r2SCAN predicts that the Pt_Ir defect in tetragonal Ir4ZrCaSi4 (space group P4/mmm) (on 1 of 12 sublattice sites) has an energy of substitution of 0.19 eV.
SevenNet-0 (machine-learned potential) gives the Pd_Ge defect in monoclinic Sr2GeO4 (space group P2_1/c) (on 1 of 4 sublattice sites) an energy of substitution of 5.70 eV.
optB88-vdW gives the Bi_Se defect in rock-salt CdSe (on 1 of 16 sublattice sites) (remark: doubtful: it includes the strain energy of another functional's geometry) an energy of substitution of 1.89 eV.
r2SCAN predicts that Ge substituting for Mn (next to 3 F and 3 S) in LiMn3S4F2 (space group P-3m1) (1 in 9) (remark: doubtful: it includes the strain energy of another functional's geometry) has an energy of substitution of 1.67 eV.
r2SCAN gives the Cd_Ag defect (9-fold site) in hexagonal Al6Ag4Ca (space group P-6m2) (on 1 of 12 sublattice sites) an energy of substitution of 0.97 eV.
r2SCAN predicts that the Cd_Mg defect in tetragonal In2MgPo4 (space group I-4) (on 1 of 5 sublattice sites) has an energy of substitution of 0.72 eV.
vdW-DF2 gives the As_P defect (4-fold site) in CaBe2Ge2-type Co2ThP2 (on 1 of 12 sublattice sites) an energy of substitution of 0.86 eV.
GAM gives the K_La defect (next to 1 Bi, 3 Sb and 2 Te) in triclinic BiLa6Sb3Te2 (space group P-1) (on 1 of 18 sublattice sites) (remark: doubtful: it includes the strain energy of another functional's geometry) an energy of substitution of 0.96 eV.
PET-MAD-S 1.6+D3(BJ) (machine-learned potential) gives the Ta_Ti defect (10-fold site) in rhombohedral NiPtTi2Si2 (space group R3m) (on 1 of 8 sublattice sites) an energy of substitution of 0.90 eV.
PBEsol+D3(BJ) gives the P_S defect in orthorhombic AgSbS (space group Pnma) (on 1 of 8 sublattice sites) (remark: doubtful: it includes the strain energy of another functional's geometry) an energy of substitution of 1.16 eV.
r2SCAN predicts that the Zn_Fe defect in tetragonal FeMnSi2 (space group P4/mmm) (on 1 of 8 sublattice sites) has an energy of substitution of 1.75 eV.
PBEsol gives the Ni_Pt defect in L12 InPt3 (on 1 of 24 sublattice sites) an energy of substitution of 0.36 eV.
r2SCAN predicts that the Ag_Pb defect (3-fold site) in minium (Pb3O4) (on 1 of 12 sublattice sites) has an energy of substitution of 3.30 eV.
r2SCAN gives the Mg_In defect (site 2 of 4) in orthorhombic AlGaIn4Sb6 (space group Pmm2) (on 1 of 8 sublattice sites) (remark: doubtful) an energy of substitution of -0.55 eV.
SOGGA gives a vanadium dopant on a Si site in wurtzite-derived BeSiN2 (on 1 of 8 sublattice sites) an energy of substitution of 2.58 eV.
PBEsol gives a vanadium dopant on a Ni site (8-fold site) in hexagonal Ni5Si3 (space group P6_3/mcm) (on 1 of 20 sublattice sites) an energy of substitution of 0.72 eV.
OFR2 predicts that the Ga_Cu defect in chalcopyrite CuBSe2 (on 1 of 8 sublattice sites) (remark: doubtful: it includes the strain energy of another functional's geometry) has an energy of substitution of 2.47 eV.
r2SCAN+D3(BJ) predicts that the Br_Se defect in hexagonal ordered MoSSe0.5Te0.5 (space group P-6m2) (on 1 of 6 sublattice sites) (remark: doubtful) has an energy of substitution of 1.19 eV.
PBEsol predicts that Ni substituting for Al in ScAl2Si (space group P4/mmm) (1 in 16) has an energy of substitution of -0.71 eV.
MACE-MPA-0 (machine-learned potential) predicts that In substituting for Ge in β-MoGe2 (space group I4/mmm) (1 in 18) has an energy of substitution of 1.15 eV.
HSE06 gives the Lu_Sn defect in tetragonal Sn2Mn (space group I4/mcm) (on 1 of 16 sublattice sites) (remark: doubtful) an energy of substitution of -1.26 eV.
LDA predicts that the Sn_Al defect in β-TiAl2O5 (space group Cmcm) (on 1 of 12 sublattice sites) (remark: doubtful: it includes the strain energy of another functional's geometry) has an energy of substitution of 6.07 eV.
optPBE-vdW gives the Ag_Cu defect in tetragonal Cu2SrO2 (space group I4_1/amd) (on 1 of 12 sublattice sites) (remark: doubtful: it includes the strain energy of another functional's geometry) an energy of substitution of 0.59 eV.
r2SCAN predicts that the Sn_In defect (6-fold site) in tetragonal In3S4 (space group I4_1/amd) (on 1 of 12 sublattice sites) has an energy of substitution of 0.45 eV.